DFT results

LAK with a full core hole on r²SCAN geometries run on non-crystalline In-Ga oxide of metal composition In:Ga = 3:1, O atom (of a hydroxyl; neighbours In at 2.22 Å (which has 6 O), In at 2.26 Å (6 O), In at 2.60 Å (7 O); H at 0.975 Å; 0.97 Å from the defect) at interstitial H (charge +1; as a hydroxyl; nearest metals In at 2.6 Å, In at 2.7 Å, In at 2.8 Å, Ga at 2.9 Å and In at 3.5 Å), convolved with a 1 eV broadening function, energies calibrated on the observed peak of ZnO (remark: such values missed their lab check; a learned potential made the glass) finished: onset of the O K-edge absorption (where the cross-section reaches 0.25 Mb) = 533.54 eV, centroid of the O K-edge absorption (over 528 to 548 eV) = 538.90 eV, peak energy of the O K-edge absorption (1st of 2 peaks) = 535.7 eV, peak energy of the O K-edge absorption (2nd of 2 peaks) = 538.6 eV
transition-state theory on optB88-vdW//r²SCAN+rVV10 run on bare C54-TiSi2(001), reaction [C6H6N]* + MoCl5 → Cl* + [C6H6N]MoCl4 at a full inhibitor layer of aniline (bound by aniline → C6H6N* + H*; 4.5 per nm²), 1.57 nm² cell, gas at 10 Pa (remark: not checked against measurements; from a constrained structure, not a true saddle; the adsorbed precursor is ionized, so this holds only at about one per cell; the slab has a lower form; with estimated vibrations) finished: log10 of the net rate per site in s⁻¹, ignoring competing reactions (250 °C) = -12.5, log10 of the net rate per site in s⁻¹, ignoring competing reactions (400 °C) = -9.8, log10 of the net rate per site in s⁻¹, ignoring competing reactions (550 °C) = -8.1
PBE0-D3(BJ)/SMD//B3LYP-D4 with no outer waters and a literature proton hydration energy run on the aqueous equilibrium [VO(OH)(H2O)4]⁺ ⇌ [VO(OH)2(H2O)2] + H2O + H⁺ (remark: the same calculation in ωB97M-V/SMD missed its lab check; the method's mean absolute error on like measurements is 4.1 log units) finished: pKa at 25 °C = 2.0
rev-vdW-DF2 run on bare Cu(100), ordered monolayer of the sulfonic acid C18H38O3S (R-SO3H → RSO3* + ½ H2, R = octadecyl), 3.94 molecules per nm², 1 per cell (remark: this kind of calculation missed its lab check) finished: monolayer thickness (from the uncoated surface's top atom to the molecules', not counting H) = 18.5 Å
rev-vdW-DF2 run on reaction HCl* + O* → OH* + Cl* on Si-terminated MnP-type RhSi(011) (axes b < a < c) (remark: this method missed its lab check) finished: activation barrier from the separately adsorbed reactants = 0.04 eV
rev-vdW-DF2 run on reaction MoO2Cl2* + Si* → MoO2Cl* + SiCl* on Si-terminated hexagonal MoSi2(10-11) (remark: this method puts whole depositions too far uphill) finished: reaction energy (each species adsorbed separately) = -0.30 eV
PBEsol on rescaled r²SCAN geometries run on aluminum [Fm-3m], H-O interstitial pair, 108-site cell, pair separation 2.22 Å, 2 common host neighbours, H with 4 and O with 4 Al neighbours (remark: not checked against measurements; takes r2SCAN's k-mesh correction, which is too large for this functional) finished: binding energy (positive if they attract) = 0.108 eV
ωB97M-V//ωB97X-D3(BJ) run on gaseous Sn(OH)(dmamp), name: (1-dimethylamino-2-methyl-2-propoxo)(hydroxo)tin finished: Sn 5p share of the extra electron's orbital in the rearranged anion = 90 %, O 2p share of the extra electron's orbital in the rearranged anion = 6 %, root-mean-square radius of the extra electron's orbital in the rearranged anion = 2.2 Å
B2GP-PLYP-D3(BJ)//ωB97X-D3(BJ) run on gas-phase dissociative ionization e⁻ + FeCpEt(CO) → FeCp(CO)⁺ + C2H5 + 2 e⁻ (remark: not checked against measurements; a ground state's spin is unsure) finished: thermochemical threshold energy at 0 K = 9.43 eV
PBEsol on HSE06 geometries run on baddeleyite-type hafnium oxide, Ni_i center, charge -1, spin 1/2, about C1 symmetry, nucleus: Ni with 3 O at 1.94 to 2.14 Å and 5 Hf at 2.56 to 2.71 Å, part of the defect and with the most spin (remark: this charge is never the stable one) finished: net spin on the atom (in its Voronoi cell) = 0.435 electrons
LAK on r²SCAN geometries run on InGaZnO4 (R3m) with Ta on 11.1% of the In sites (1.4×10²¹ cm⁻³), crystal with Ga and Zn in separate layers, periodic array of neutral dopants, at the undoped r2SCAN lattice, no spin-orbit coupling (remark: the same calculation in HSE06 missed its lab check; its carriers are neither clearly free nor bound) finished: theoretical change in the band gap on doping (between the host-like band edges) = -0.033 eV
ωB97X-D3(BJ) run on gas-phase reaction Si(CH3)3(N(CH3)2) + Si(NH2)4 → Si(CH3)3(NHSi(NH2)3) + HN(CH3)2, second reactant: a molecular model of an amino group; surface modeled: silicon nitride finished: activation entropy at 298 K and 1 bar (from separated reactants, singlet path) = -195.3 J/(mol K), zero-point contribution to the activation enthalpy (from separated reactants, singlet path) = 2.6 kJ/mol
PBEsol ΔSCF on HSE06 geometries run on a-Al2O3/a-InGa3Zn2O8 stack, O atom (bonded to 2 Ga at 1.88 to 2.13 Å, 1 Al at 1.94 Å and 1 In at 2.42 Å; 2.8 Å from the defect's centre; 0.2 Å into the amorphous InGa3Zn2O8 from the interface) at an O vacancy with added Cl (charge +1; 0.8 Å into the amorphous InGa3Zn2O8 from the interface) in a stack (remark: atoms' shifts narrowly missed their lab check; one small model of the interface) finished: core-level O 1s binding-energy shift (relative to the mean line inside the amorphous InGa3Zn2O8 without the defect) = 0.81 eV, initial-state part of the O 1s shift (relative to the mean line inside the amorphous InGa3Zn2O8 without the defect) = 0.77 eV, final-state (screening) part of the O 1s shift (relative to the mean line inside the amorphous InGa3Zn2O8 without the defect) = 0.04 eV
r2SCAN run on ZrO2 (T phase, P42/nmc symmetry), in-plane cell vectors of the polar phase's (011) plane scaled by 0% biaxial strain, own orientation of lowest energy (remark: not checked against measurements) finished: mean optical permittivity = 5.05
PBE0-D3(BJ)//ωB97X-D3(BJ) run on H⁺ fragment ion production via e⁻ + MgH(NH2) → Mg(NH2) + H⁺ + 2e⁻ in the gas phase (remark: not checked against measurements) finished: thermochemical threshold energy at 0 K = 16.44 eV
r2SCAN run on asymmetric 35.4° grain boundary (1 -4 1)/(-11 -4 5) (Σ27) in bcc Nb (remark: not checked against measurements; may depend on the cell's size) finished: grain boundary energy = 1.11 J/m²
RPBE//rev-vdW-DF2 run on the reaction MoH* → Mo* + H* on Mo(321) finished: activation barrier from the adsorbed reactant = 0.13 eV
PBE0-D3(BJ) run on gas-phase reaction PH2(NEt2) → PH2(NHEt) + C2H4 (remark: not checked against measurements) finished: reaction enthalpy at 298 K = 85.7 kJ/mol, reaction entropy at 298 K and 1 bar = 165 J/(mol K)
PBE0-D3(BJ)//ωB97X-D3(BJ) run on the gas-phase dissociation Ti(NH2)2(NMe2) → Ti(NH2)2 + NMe2 (remark: not checked against measurements) finished: bond dissociation energy at 0 K = 3.49 eV
optB88-vdW//rev-vdW-DF2 run on the reaction CH2CNC* + O* → CHCNC* + OH* on Ru(10-15) (remark: the same calculation in rev-vdW-DF2 missed its lab check) finished: activation barrier from the separately adsorbed reactants = 2.10 eV
r²SCAN-D4/SMD//B3LYP-D4 run on the aqueous cleavage of the Si-Si bond of Si(OH)3-SiH3 (a cluster model of silicon) by NH3, 3 further explicit waters, etchant at 1 mol/L, associative path (remark: this method missed its lab check; the change with temperature is unreliable) finished: log10 of the Eyring rate per bond in s⁻¹ (80 °C, 1 mol/L of etchant) = -3.0
r²SCAN-D4//ωB97X-D3(BJ) run on product complex of the gas-phase ligand exchange Cu(acac)2 + BH3 → CuH(acac) + BH2OC(CH3)(CHC(CH3)(O)), doublet; acac: acetylacetonate (remark: not checked against measurements) finished: enthalpy at 298 K relative to the separated reactants = -84.5 kJ/mol
HSE06 run on h-BN [P63/mmc], vacancy of B, at the measured lattice, charge -2, spin 1/2, about Cs symmetry, nucleus: B with 3 N at 1.44 to 1.46 Å, 3.8 Å from the atom with the most spin, mean of 2 alike finished: quadrupole coupling eQVzz/h of ¹¹B = 3.67 MHz, field-gradient asymmetry η = 0.12, net spin on the atom (in its Voronoi cell) = 0.003 electrons, net s spin on the atom (in its PAW sphere) = 0.001 electrons, net p spin on the atom (in its PAW sphere) = 0.002 electrons
ωB97X-D3(BJ) run on gaseous GeH4⁺, doublet, rearranged, cation of: germane finished: zero-point energy = 0.749 eV, lowest harmonic wavenumber = 219 cm-1, highest harmonic wavenumber = 3949 cm-1
ωB97X-D3(BJ) run on gas-phase reaction Ru(C2H5)Cp(CO) + Si(OH)(NH2)3 → RuH(OSi(NH2)3)(C2H5)Cp(CO), second reactant: a molecular model of a silanol on nitride; surface modeled: silicon nitride (remark: a species has a lower, rearranged form) finished: H-O distance (broken bond, in the product) = 2.26 Å, H-O Mayer bond order (broken bond, in the product) = 0.00, Ru-H distance (new bond in the product) = 1.57 Å, Ru-H Mayer bond order (new bond in the product) = 0.75, Ru-O distance (new bond in the product) = 2.04 Å, Ru-O Mayer bond order (new bond in the product) = 0.62
LAK on r²SCAN geometries run on amorphous In-Zn oxide (In:Zn = 1:2), In atom (neighbours O at 2.14, 2.16, 2.17, 2.18, 2.24 and 2.31 Å; nearest metal Zn at 3.04 Å; 4.23 Å from the defect) at interstitial H (charge 0; as H on metal; nearest metals Zn at 1.7 Å, In at 2.1 Å, In at 2.5 Å, Zn at 2.9 Å and Zn at 3.0 Å) (remark: a learned potential made the glass; the structure isn't a minimum in HSE06; the isotropic part lacks core polarization; this form is never the stable one in HSE06) finished: isotropic ¹¹⁵In hyperfine coupling = -52.0 MHz, principal ¹¹⁵In hyperfine value (smallest in size) = -49.5 MHz, principal ¹¹⁵In hyperfine value (middle in size) = -53.1 MHz, principal ¹¹⁵In hyperfine value (largest in size) = -53.3 MHz
LAK on r²SCAN geometries run on InGaZnO4 (amorphous), O atom (bonded to 1 In, 1 Ga and 1 Zn at 1.80 to 2.02 Å), no defects, quench #3 (remark: such values missed their lab check; a learned potential made the glass) finished: quadrupole coupling C_Q of ¹⁷O = 4.79 MHz
scalar-relativistic ωB97M-V run on isolated neutral Rh–Os diatomic system, lowest-energy state found, zero impact parameter, as a function of c.m. collision energy (remark: not checked against measurements; lacks spin-orbit coupling, which matters here) finished: distance of closest approach (at 1 eV) = 1.806 Å, distance of closest approach (at 3 eV) = 1.723 Å, distance of closest approach (at 10 eV) = 1.567 Å, distance of closest approach (at 30 eV) = 1.391 Å, distance of closest approach (at 100 eV) = 1.170 Å
PBE0-D3(BJ) run on gas-phase reaction Zn(tBu)Cl → ZnCl + tBu finished: Zn-C distance to the leaving ligand in the reactant = 1.951 Å, total Wiberg-Mayer bond order to the leaving ligand = 0.61, relaxed force constant of the bond that breaks = 205 N/m, Bader charge on the leaving ligand in the reactant = -0.28 e, electronic dissociation energy to unrelaxed fragments = 286 kJ/mol
PBE0-D3(BJ) run on gas-phase reaction Sc(Me-amd)3 → Sc(CH3NC(CH2)NCH3)(Me-amd) + HMe-amd, HMe-amd: N,N'-dimethylacetamidine, Me-amd: N,N'-dimethylacetamidinate (remark: not checked against measurements) finished: reaction enthalpy at 298 K = 263.8 kJ/mol, reaction entropy at 298 K and 1 bar = 144 J/(mol K)
DD-PBE0 + transition-state theory with r²SCAN prefactors run on H_i defect in amorphous In-Ga-Zn oxide, cation ratio In:Ga:Zn = 1:1:4, sample #6, 156 atoms (remark: a learned potential made the glass; the activation energy is too high, to judge by measurements) finished: activation energy of the defect's diffusivity (charge +1, 100 to 400 °C) = 1.23 eV, log10 of the diffusivity's Arrhenius prefactor in cm²/s (charge +1, 100 to 400 °C) = -0.8
ωB97M-V/SMD//B3LYP-D4 with no outer waters run on aqueous-phase conversion of [Al(H2O)6]³⁺ to [Al(C5HF6O2)(H2O)4]²⁺ by uptake of C5HF6O2⁻ and loss of 2 H2O, ligand, in any protonation state: hexafluoroacetylacetonate (remark: this method missed its lab check; the method's mean absolute error on like measurements is 8.1 log units) finished: log10 of the binding constant at 25 °C = 10.0, standard Gibbs energy of reaction at 25 °C = -57.2 kJ/mol